DFT results

DFT-LDA predicts that TaW₂S₂Se₄ in P3m1 (remark: doubtful: it includes the strain energy of another functional's geometry) has an enthalpy of formation of -0.8 eV atom⁻¹.
HSE06 hybrid DFT predicts that ordered Cs₀.₇₅K₀.₂₅O₂ in C2 (remark: doubtful: it includes the strain energy of another functional's geometry) has an enthalpy of formation of -0.5 eV atom⁻¹.
r2SCAN meta-GGA predicts that ordered SrCaMg₀.₅Cd₀.₅P₂ in Cm (+2% strain applied along the [100] axis) has a unit-cell edge length a of 17.03 Å, a lattice parameter b of 4.258 Å, a c lattice constant of 6.939 Å, a density ρ of 3.406 g/cc, a ⟨dNN⟩ of 2.757 Å and a shortest Sr–neighbor distance in the first coordination shell of 3.070 Å.
r2SCAN+SOC gives HfZn₃AlGa₂ in C2/c a mean density of states in a window of roughly ±0.4 eV centred on EF of 0.260 states/eV per atom.
SCAN predicts that Ru2PtAl3 in P4/mmm (at 10 GPa) has a mean density of states in a window of roughly ±0.2 eV centred on EF of 0.423 states/eV per atom.
HSE06 hybrid DFT gives NiAs-type scandium monotelluride (remark: doubtful) a mean magnitude of the group velocity on the Fermi surface of 5.130 10⁵ m/s.
r2SCAN-L predicts that Sr₂CaO₂I₂ in C2/m has a hole conductivity effective mass (directional harmonic mean) of 1.453 m_e.
SevenNet-0 (machine-learned potential) gives SrAu₂GeS₂Se₂ in P2₁2₁2 (P21212 atomic arrangement with 54% mixed pairs) an atomic volume of 27 Å³ per atom.
r2SCAN meta-GGA gives Pd₄In₃Sn₃ in P2/c a mean density of states in a window of roughly ±0.4 eV centred on EF of 0.363 states/eV per atom.
rVV10 predicts that FeIr₆Cu in P4/mmm (-1.2% strain applied along the [110] axis) has a mean density of states in a window of roughly ±0.2 eV centred on EF of 1.407 states/eV per atom, a spin polarization P close to the Fermi level of 17.50 %, a maximum local spin moment of 2.444 Bohr magnetons, an energy relative to the unstrained structure of 2.373 meV per atom and a uniaxial stress σ (positive in tension) of -4.478 GPa.
r2SCAN meta-GGA predicts that Ir2Co8NiPt in C2 has a mean density of states in a window of roughly ±0.4 eV centred on EF of 0.931 states/eV per atom, a spin polarization P close to the Fermi level of -58.45 % and a maximum local spin moment of 1.961 Bohr magnetons.
r2SCAN meta-GGA gives an atomically thin sheet of copper(II) chloride (in-plane uniaxial ε = +1.2%, ⊥ shortest lattice translation) a maximum local spin moment of 0.550 Bohr magnetons, an energy relative to the unstrained structure of -0.036 meV per atom and a uniaxial membrane stress (negative in compression) of 0.131 N/m.
DFT (PBEsol) gives Ti₂AlRuN₄ in P-6m2 a mean density of states in a window of roughly ±0.2 eV centred on EF of 0.319 states/eV per atom.
rev-vdW-DF2 predicts that sodium hexafluoroiridate(IV) in P-31m (external pressure of 10 GPa) has a net magnetization of 0.1 Bohr magnetons per atom.
HSE06 hybrid DFT gives ordered NaAl₀.₅Ga₀.₅Te₂ in Pc an atomic volume of 34 Å³ per atom.
DFT (PBEsol) gives Co₅Al₄ in I4/mmm (-1.5% (001) biaxial strain) a net magnetization of 0.3 Bohr magnetons per atom.